{"compound": "Pt₅Hf₄SnS₂₀", "space_group": "P2/m", "method": "r2SCAN+rVV10", "crystallographic density Dx [g/cm^3]": 6.56, "formation energy with respect to competing phases [meV atom⁻¹]": 7, "cohesive energy per atom [eV per atom]": 5.07}
{"compound": "Tl₂GeCl₆", "space_group": "Fm-3m", "method": "r2SCAN+rVV10", "crystallographic density Dx [g/cm^3]": 5.10, "formation energy with respect to competing phases [meV atom⁻¹]": -8, "cohesive energy per atom [eV per atom]": 3.04}
{"compound": "HfTaHgC", "space_group": "R3m", "method": "PBEsol", "crystallographic density Dx [g/cm^3]": 14.99, "formation energy with respect to competing phases [meV atom⁻¹]": 56, "density of states at the Fermi level [per eV per atom]": 0.59}
{"compound": "BaMg2Si2O7", "space_group": "C2/c", "method": "r2SCAN", "crystallographic density Dx [g/cm^3]": 3.72, "formation energy with respect to competing phases [meV atom⁻¹]": 3, "cohesive energy per atom [eV per atom]": 6.04}
{"compound": "Si₃B₄O₁₂", "space_group": "Fdd2", "method": "r2SCAN+rVV10", "crystallographic density Dx [g/cm^3]": 2.19, "formation energy with respect to competing phases [meV atom⁻¹]": 50, "cohesive energy per atom [eV per atom]": 6.61}
{"compound": "Y₃Au₃Sb₄", "space_group": "I-43d", "method": "r2SCAN", "crystallographic density Dx [g/cm^3]": 9.18, "formation energy with respect to competing phases [meV atom⁻¹]": -43, "cohesive energy per atom [eV per atom]": 4.20, "measured": "density 9.35 g/cm³ (directly measured density)"}
{"compound": "(SF₃)(BF₄) (trifluorosulfonium tetrafluoroborate)", "space_group": "R3m", "method": "r2SCAN+rVV10", "crystallographic density Dx [g/cm^3]": 2.32, "formation energy with respect to competing phases [meV atom⁻¹]": 15, "cohesive energy per atom [eV per atom]": 4.07}
{"compound": "Na₂ThBr₆", "space_group": "Pnnm", "method": "r2SCAN+rVV10", "crystallographic density Dx [g/cm^3]": 4.24, "formation energy with respect to competing phases [meV atom⁻¹]": 22, "cohesive energy per atom [eV per atom]": 3.82}
{"compound": "USi₃ (uranium trisilicide)", "space_group": "Pm-3m", "method": "r2SCAN", "crystallographic density Dx [g/cm^3]": 8.20, "formation energy with respect to competing phases [meV atom⁻¹]": 13, "density of states at the Fermi level [per eV per atom]": 0.46, "measured": "density 8.12 g/cm³ (X-ray)"}
{"compound": "PbPtSe₃", "space_group": "Pnma", "method": "r2SCAN+rVV10", "crystallographic density Dx [g/cm^3]": 9.05, "cohesive energy per atom [eV per atom]": 3.95}
{"compound": "La₂SnO", "space_group": "P4/nmm", "method": "r2SCAN+rVV10", "crystallographic density Dx [g/cm^3]": 6.51, "formation energy with respect to competing phases [meV atom⁻¹]": -10, "cohesive energy per atom [eV per atom]": 5.81, "density of states at the Fermi level [per eV per atom]": 0.27}
{"compound": "SiO(SeO₃)", "space_group": "Pna2₁", "method": "r2SCAN+rVV10", "crystallographic density Dx [g/cm^3]": 3.28, "formation energy with respect to competing phases [meV atom⁻¹]": 91, "cohesive energy per atom [eV per atom]": 4.94}
{"compound": "Y₃BiTe₂", "space_group": "Immm", "method": "r2SCAN+rVV10", "crystallographic density Dx [g/cm^3]": 6.80, "formation energy with respect to competing phases [meV atom⁻¹]": 14, "cohesive energy per atom [eV per atom]": 4.84, "density of states at the Fermi level [per eV per atom]": 0.48}
{"compound": "K2CdSiO4", "space_group": "Pca21", "method": "r2SCAN+rVV10", "crystallographic density Dx [g/cm^3]": 3.80, "cohesive energy per atom [eV per atom]": 4.68}
{"compound": "Cu₂ZnPdO₄", "space_group": "Cmmm", "method": "r2SCAN+U", "crystallographic density Dx [g/cm^3]": 6.59}
{"compound": "MgSb(BF4)2F3", "space_group": "R3", "method": "r2SCAN+rVV10", "crystallographic density Dx [g/cm^3]": 3.40, "cohesive energy per atom [eV per atom]": 4.88}